SrPdGa4 (Cmcm)
functional: HSE12s
average DOS within approximately ±0.4 eV of the Fermi level: 0.305 states/eV per atom

Zr4C2TeSe(11-20) surface (P-6m2, No. 187), 5.2 Å film
functional: DFT (LDA)
work function: 4.2 eV

MnGa6 (Cmcm, No. 63), neutral Ga vacancy (site 2 of 3), 28-atom cell
functional: DFT (PBEsol)
average DOS within approximately ±0.4 eV of the Fermi level: 0.455 states/eV per atom
spin polarisation near the Fermi level: -1.04 %
net μ_spin per cell: 0.236 μ_B
largest local spin magnetic moment μ_spin: 1.156 μ_B

Ca3ZnAl3Sn2 (P31m, No. 157), neutral Al vacancy, 27-atom cell, from the pure elements
functional: AM05
remark: doubtful: it includes the strain energy of another functional's geometry
E_f: 1.0 eV